## W2MoN3 (tungsten molybdenum nitride) in P3m1, (0001)-plane biaxial strain: +2%
DFT (PBE) results
remark: doubtful
E_strained − E_unstrained: 11.14 meV atom⁻¹

## Y3In5N8 in Cmm2, +2.4% biaxial strain in the (001) plane
PET-OMAD-S (machine-learned potential) results
E_strained − E_unstrained: 15.64 meV atom⁻¹
mean in-plane stress (negative in compression): 7.658 GPa

## GeSi5N8 in Pm, (010)-plane biaxial strain: -1.5%
GFN1-xTB (tight binding) results
E_strained − E_unstrained: 6.345 meV atom⁻¹
mean in-plane stress (negative in compression): -5.934 GPa

## Te in Pm-3m, +3.38% shear strain between [100] and [001]
PET-OMat-S (machine-learned potential) results
E_strained − E_unstrained: 1.196 meV atom⁻¹
shearing stress: 0.382 GPa